DFT results

isolated P adatom on Au(111) / RPBE (remark: not checked against measurements) / adatom adsorption energy, E_ads = E(slab+atom) − E(slab) − E(atom) -3.236 eV
a single Y adatom on bare GaN(10-10) / r2SCAN+rVV10 (remark: this method missed its lab check on metal adatoms; the adatom is metastable, as it's lower once it enters or rearranges the surface) / adatom adsorption energy, E_ads = E(slab+atom) − E(slab) − E(atom) -5.009 eV
isolated Al adatom on V(110) / r2SCAN+rVV10 (remark: this method missed its lab check on metal adatoms; the slab's magnetism may be an artefact) / adatom adsorption energy, E_ads = E(slab+atom) − E(slab) − E(atom) -3.704 eV
a single Pt adatom on Ag(100) / RPBE (remark: the same calculation in r2SCAN+rVV10 missed its lab check on metal adatoms) / adatom adsorption energy, E_ads = E(slab+atom) − E(slab) − E(atom) -3.691 eV